- Ca2Au8Sn in P-1: PBEsol density of states N(E) averaged over approximately E_F ± 0.4 eV 0.344 states/eV per atom
- FePt2Ga in I4/mmm, neutral gallium antisite on the iron site, 32-atom host supercell: r²SCAN density of states N(E) averaged over approximately E_F ± 0.4 eV 0.415 states/eV per atom, spin polarization ratio near the Fermi energy -50.17 %, total magnetic moment per cell 24.01 μB, largest atomic spin magnetic moment 3.182 μB